Calculated properties

Hf2NbAs in P4/mmm | PET-OMat-S (machine-learned potential) | single-crystal elastic constant C44 56.80 GPa | Voigt-Reuss-Hill Poisson ratio ν_VRH 0.292 | isotropic aggregate V_P 4.321 km s⁻¹ | transverse wave speed c_T in a polycrystalline solid 2.341 km s⁻¹ | Debye temperature (elastic) 290.8 K
Sn3SSe5 in R3, rhombohedral | HSE06+D3(BJ) | formation energy per atom -0.5 eV/atom
Cd2HgS2Te in P3m1, trigonal | BEEF-vdW | bulk elastic modulus 40 GPa
ordered Cs0.5Rb0.5Br in P-3m1, trigonal, superlattice with a 2 + 2 repeat | hybrid DFT (HSE06) | theoretical VBM–CBM gap 5.1 eV